{"formula": "a-InGaO (In:Ga = 2:1)", "case": "In atom (neighbours O at 2.08, 2.09, 2.14 and 2.19 Å; H at 1.83 Å; nearest metal In at 3.29 Å; 1.83 Å from the defect) at two interstitial H from a split H2 (charge 0; as one H on metal and a hydroxyl; the metals nearest to either H are In at 1.8 Å, Ga at 2.6 Å, In at 2.7 Å, In at 2.7 Å and In at 2.8 Å)", "xc": "r2SCAN ΔSCF", "remark": "not checked against measurements; a learned potential made the glass", "In 3d BE shift vs. mean In BE of the defect-free film [eV]": -0.10}
{"formula": "non-crystalline In–Ga–Zn oxide with [In]:[Ga]:[Zn] = 2:1:3", "case": "metal with a share of the trapped electrons at an O vacancy holding one H (charge -1; with two electrons trapped on metals)", "xc": "LAK ΔSCF on r2SCAN geometries", "remark": "not checked against measurements; a learned potential made the glass; without the cell's charged background, about 0.2 eV higher per unit of positive charge; most sites may ionize in a larger cell; some sites aren't minima in HSE06; some sites include a lasting rearrangement of the glass; most sites are probably less stable than at charge +1", "average In 3d chemical shift at 27 indium sites from the mean indium binding energy in the defect-free film [eV]": -0.42, "lower end of the range of In 3d binding-energy shifts ΔEb at 27 In sites (zero at the In mean of the film without defects) [eV]": -1.15, "ΔBE(In 3d) relative to the In mean in the defect-free film (max of 27 In sites) [eV]": 0.08, "In 3d XPS binding-energy shift from the element's average in the defect-free film (mean over the 4 sites 3-fold coordinated by O) [eV]": -0.35, "In 3d XPS binding-energy shift from the element's average in the defect-free film (mean over the 16 sites 4-fold coordinated by O) [eV]": -0.41, "In 3d XPS binding-energy shift from the element's average in the defect-free film (mean over the 4 sites 5-fold coordinated by O) [eV]": -0.67}
{"formula": "a-InZnO (In:Zn = 2:1)", "case": "In atom (with a share of the trapped electrons; neighbours O at 2.15, 2.15, 2.19 and 2.59 Å; nearest metal In at 2.78 Å; 3.63 Å from the defect) at interstitial H (charge -1; as a hydroxyl; nearest metals Zn at 2.4 Å, In at 2.5 Å, Zn at 2.8 Å, Zn at 2.8 Å and Zn at 2.9 Å)", "xc": "r2SCAN ΔSCF", "remark": "not checked against measurements; a learned potential made the glass; it may ionize in a larger cell; metals trap two of the electrons, and in HSE06 such forms are almost never as stable as charge +1; includes a lasting rearrangement of the glass; without the cell's charged background, about 0.2 eV higher per unit of positive charge", "In 3d BE shift vs. mean In BE of the defect-free film [eV]": -0.21}
{"formula": "amorphous In-Ga oxide (In:Ga = 3:1)", "case": "In atom (with a share of the trapped electrons; neighbours O at 2.12, 2.18, 2.18, 2.30 and 2.45 Å; nearest metal Ga at 3.12 Å; 2.07 Å from the defect) at an O vacancy (charge 0; the missing O was bonded to 2 In and 1 Ga; nearest metals In at 1.9 Å, In at 2.1 Å, Ga at 2.1 Å, In at 3.4 Å and In at 3.5 Å)", "xc": "LAK ΔSCF on r2SCAN geometries", "remark": "not checked against measurements; a learned potential made the glass; it may ionize in a larger cell", "In 3d BE shift vs. mean In BE of the defect-free film [eV]": -0.29}
{"formula": "amorphous form of In2O3", "case": "In atom (neighbours O at 2.10, 2.14, 2.18, 2.27, 2.32 and 2.39 Å; nearest metal In at 3.15 Å; 2.4 Å from the defect) at interstitial H (charge +1; as a hydroxyl; nearest metals In at 2.4 Å, In at 2.7 Å, In at 2.8 Å, In at 2.9 Å and In at 3.7 Å)", "xc": "LAK ΔSCF on r2SCAN geometries", "remark": "not checked against measurements; a learned potential made the glass; without the cell's charged background, about 0.2 eV higher per unit of positive charge", "In 3d BE shift vs. mean In BE of the defect-free film [eV]": 0.65}
{"formula": "amorphous In-Ga-Zn oxide (In:Ga:Zn = 3:2:1)", "case": "In atom (neighbours O at 2.05, 2.11, 2.13, 2.13 and 2.64 Å; nearest metal In at 3.21 Å; 2.4 Å from the defect) at an O vacancy (charge +2; the missing O was bonded to 2 In, 1 Ga and 1 Zn; nearest metals In at 2.4 Å, In at 2.5 Å, Ga at 2.6 Å, Zn at 2.9 Å and Zn at 3.0 Å)", "xc": "HSE06 ΔSCF on r2SCAN geometries", "remark": "not checked against measurements; a learned potential made the glass; without the cell's charged background, about 0.2 eV higher per unit of positive charge", "In 3d BE shift vs. mean In BE of the defect-free film [eV]": 0.49}
{"formula": "non-crystalline In–Ga–Zn oxide with [In]:[Ga]:[Zn] = 1:4:1", "case": "In atom (with a share of the trapped electrons; neighbours O at 2.22, 2.31, 2.32 and 2.45 Å; nearest metal In at 2.84 Å; 3.53 Å from the defect) at interstitial H (charge -1; as a hydroxyl; nearest metals Zn at 2.7 Å, In at 2.7 Å, In at 3.1 Å, Zn at 3.2 Å and Ga at 3.3 Å)", "xc": "LAK ΔSCF on r2SCAN geometries", "remark": "not checked against measurements; a learned potential made the glass; metals trap two of the electrons, and in HSE06 such forms are almost never as stable as charge +1; without the cell's charged background, about 0.2 eV higher per unit of positive charge", "In 3d BE shift vs. mean In BE of the defect-free film [eV]": -0.06}
{"formula": "amorphous In-Ga-Zn oxide (In:Ga:Zn = 3:1:2)", "case": "In atom (with a share of the trapped electrons; neighbours O at 2.17, 2.18, 2.19 and 2.20 Å; H at 2.41 Å; nearest metal Ga at 2.71 Å; 2.07 Å from the defect) at an O vacancy with one H 2.3 Å away (charge -1; as H on metal; the missing O was bonded to 3 In and 1 Ga; the metals nearest to the vacant site are Ga at 1.8 Å, In at 2.1 Å, In at 2.3 Å, In at 2.7 Å and Zn at 3.0 Å)", "xc": "HSE06 ΔSCF on r2SCAN geometries", "remark": "not checked against measurements; a learned potential made the glass; the structure isn't a minimum in HSE06; it may ionize in a larger cell; metals trap two of the electrons, and in HSE06 such forms are almost never as stable as charge +1; without the cell's charged background, about 0.2 eV higher per unit of positive charge", "In 3d BE shift vs. mean In BE of the defect-free film [eV]": -1.09}
{"formula": "a-InZnO (In:Zn = 5:1)", "case": "In atom (neighbours O at 2.12, 2.14, 2.16, 2.17, 2.19 and 2.28 Å; nearest metal In at 3.13 Å; 2.7 Å from the defect) at interstitial H (charge +1; as a hydroxyl; nearest metals In at 2.6 Å, In at 2.7 Å, In at 2.7 Å, In at 2.8 Å and In at 2.8 Å)", "xc": "HSE06 ΔSCF on r2SCAN geometries", "remark": "not checked against measurements; a learned potential made the glass; without the cell's charged background, about 0.2 eV higher per unit of positive charge", "In 3d BE shift vs. mean In BE of the defect-free film [eV]": -0.37}
{"formula": "gallium mononitride", "case": "B-for-Ga substitution next to an In-for-Ga substitution, charge 0, atom: In with 4 N at 2.10 to 2.14 Å, part of the defect", "xc": "HSE06 ΔSCF on r2SCAN geometries", "remark": "such values missed their lab check, which had only other elements", "ΔEB(In 3d) relative to In_Ga (q = 0) [eV]": 0.06}
{"formula": "non-crystalline In–Ga–Zn oxide with [In]:[Ga]:[Zn] = 4:1:1", "case": "In atom (neighbours O at 2.14, 2.16, 2.16, 2.21, 2.34 and 2.39 Å; nearest metal Zn at 3.07 Å; 2.65 Å from the defect) at interstitial H (charge +1; as a hydroxyl; nearest metals In at 2.5 Å, In at 2.6 Å, In at 2.6 Å, In at 2.7 Å and Ga at 2.8 Å)", "xc": "HSE06 ΔSCF on r2SCAN geometries", "remark": "not checked against measurements; a learned potential made the glass; without the cell's charged background, about 0.2 eV higher per unit of positive charge", "In 3d BE shift vs. mean In BE of the defect-free film [eV]": 0.52}
{"formula": "non-crystalline In–Ga–Zn oxide with [In]:[Ga]:[Zn] = 3:1:1", "case": "In atom (with a share of the trapped electrons; neighbours O at 2.07, 2.27, 2.30 and 2.46 Å; nearest metal Zn at 2.55 Å; 1.92 Å from the defect) at an O vacancy holding one H (charge -1; as H on metal; the missing O was bonded to 2 In and 2 Zn; nearest metals Zn at 1.7 Å, In at 1.9 Å, Zn at 2.2 Å, In at 2.4 Å and Zn at 3.3 Å)", "xc": "r2SCAN ΔSCF", "remark": "not checked against measurements; a learned potential made the glass; it may ionize in a larger cell; metals trap two of the electrons, and in HSE06 such forms are almost never as stable as charge +1; without the cell's charged background, about 0.2 eV higher per unit of positive charge", "In 3d BE shift vs. mean In BE of the defect-free film [eV]": -0.61}
{"formula": "non-crystalline In–Ga–Zn oxide with [In]:[Ga]:[Zn] = 2:1:2", "case": "In atom (with a share of the trapped electrons; neighbours O at 2.06, 2.21 and 2.33 Å; nearest metal Ga at 2.70 Å; 2.45 Å from the defect) at interstitial H (charge -1; as a hydroxyl; nearest metals Zn at 2.3 Å, Zn at 2.4 Å, In at 2.4 Å, Zn at 2.5 Å and Ga at 3.3 Å)", "xc": "r2SCAN ΔSCF", "remark": "not checked against measurements; a learned potential made the glass; it may ionize in a larger cell; metals trap two of the electrons, and in HSE06 such forms are almost never as stable as charge +1; without the cell's charged background, about 0.2 eV higher per unit of positive charge", "In 3d BE shift vs. mean In BE of the defect-free film [eV]": -0.53}
{"formula": "model 2 of the amorphous SiO2/amorphous InGaZnO4 heterostructure", "case": "In atom (bonded to 5 O at 2.05 to 2.21 Å; 1.8 Å from the defect's centre; 1.4 Å into the amorphous InGaZnO4 from the interface) at a Ga vacancy with added H (charge -2; 1.1 Å into the amorphous InGaZnO4 from the interface) in a stack", "xc": "r2SCAN ΔSCF on HSE06 geometries", "remark": "atoms' shifts narrowly missed their lab check; one small model of the interface; includes a wider rearrangement of the stack; atoms move off their sites", "In 3d core-electron binding energy shift (ΔCEBE), zeroed at the interior average of the amorphous InGaZnO4 film without the defect [eV]": -0.39}
{"formula": "non-crystalline In–Ga–Zn oxide with [In]:[Ga]:[Zn] = 5:1:6", "case": "In atom (neighbours O at 2.13, 2.13, 2.16, 2.19, 2.23 and 2.24 Å; nearest metal Zn at 2.95 Å), quenched sample no. 6, free of defects", "xc": "r2SCAN ΔSCF", "remark": "not checked against measurements; a learned potential made the glass", "In 3d BE shift vs. mean In BE of the defect-free film [eV]": -0.33}
{"formula": "non-crystalline In–Ga–Zn oxide with [In]:[Ga]:[Zn] = 2:1:1", "case": "In atom (with a share of the trapped electrons; neighbours O at 2.14, 2.23, 2.23 and 2.54 Å; nearest metal Ga at 2.80 Å; 1.75 Å from the defect) at an O vacancy with one H 2.1 Å away (charge -1; as H on metal; the missing O was bonded to 2 In and 1 Ga; the metals nearest to the vacant site are Ga at 1.5 Å, In at 1.7 Å, In at 2.3 Å, Ga at 3.8 Å and In at 3.9 Å)", "xc": "r2SCAN ΔSCF", "remark": "not checked against measurements; a learned potential made the glass; metals trap two of the electrons, and in HSE06 such forms are almost never as stable as charge +1; without the cell's charged background, about 0.2 eV higher per unit of positive charge", "In 3d BE shift vs. mean In BE of the defect-free film [eV]": -0.19}